DFT results

- amorphous mixed oxide of indium, gallium and zinc in the atomic proportions 3:1:1, metal atom (of those within 4 Å) whose 1s level changes most at an O vacancy (charge +2): r²SCAN (remark: such values missed their lab check; a learned potential made the glass; some sites include a lasting rearrangement of the glass) absolute ⁶⁷Zn C_Q (mean of 5 sites where that metal is Zn) 41.7 MHz, unsigned ⁶⁷Zn QCC (C_Q), min. over 5 Zn sites 21.9 MHz, unsigned ⁶⁷Zn QCC (C_Q), max. over 5 Zn sites 51.6 MHz, site-to-site variation in the absolute ⁶⁷Zn quadrupole coupling constant C_Q (1σ, 5 zinc sites) 11.7 MHz
- amorphous mixed oxide of indium, gallium and zinc in the atomic proportions 2:2:1, nearest metal to an H on metal at interstitial H (charge -1): HSE06 on r2SCAN geometries (remark: such values missed their lab check; a learned potential made the glass; some sites include a lasting rearrangement of the glass; most sites probably have a lower form) absolute ⁶⁷Zn C_Q (mean of 7 sites where that metal is Zn) 22.6 MHz, unsigned ⁶⁷Zn QCC (C_Q), min. over 7 Zn sites 11.1 MHz, unsigned ⁶⁷Zn QCC (C_Q), max. over 7 Zn sites 54.5 MHz, site-to-site variation in the absolute ⁶⁷Zn quadrupole coupling constant C_Q (1σ, 7 zinc sites) 15.2 MHz, mean absolute ⁷¹Ga quadrupolar coupling constant C_Q over 10 sites where that atom is Ga 18.7 MHz, absolute ⁷¹Ga C_Q (lowest of 10 sites where that metal is Ga) 11.3 MHz
- non-crystalline Ga-Zn oxide of metal composition Ga:Zn = 1:2, metal atom (of those within 4 Å) whose 1s level changes most at an O vacancy (charge +2): HSE06 on r2SCAN geometries (remark: such values missed their lab check; a learned potential made the glass; some sites include a lasting rearrangement of the glass) absolute ⁶⁷Zn C_Q (mean of 6 sites where that metal is Zn) 38.0 MHz, unsigned ⁶⁷Zn QCC (C_Q), min. over 6 Zn sites 18.8 MHz, unsigned ⁶⁷Zn QCC (C_Q), max. over 6 Zn sites 54.5 MHz, site-to-site variation in the absolute ⁶⁷Zn quadrupole coupling constant C_Q (1σ, 6 zinc sites) 16.2 MHz
- amorphous In-Ga-Zn oxide (In:Ga:Zn = 1:1:2), nearest metal to an H on metal at interstitial H (charge -1): LAK on r2SCAN geometries (remark: such values missed their lab check; a learned potential made the glass; some sites include a lasting rearrangement of the glass; most sites probably have a lower form) absolute ⁶⁷Zn C_Q (mean of 14 sites where that metal is Zn) 24.4 MHz, unsigned ⁶⁷Zn QCC (C_Q), min. over 14 Zn sites 6.0 MHz, unsigned ⁶⁷Zn QCC (C_Q), max. over 14 Zn sites 44.8 MHz, site-to-site variation in the absolute ⁶⁷Zn quadrupole coupling constant C_Q (1σ, 14 zinc sites) 10.1 MHz, size of the quadrupole coupling C_Q of ⁶⁷Zn (mean over the 9 sites where it's bonded to 3 O and 1 H) 27.1 MHz, size of the quadrupole coupling C_Q of ⁶⁷Zn (mean over the 4 sites where it's bonded to 4 O and 1 H) 21.2 MHz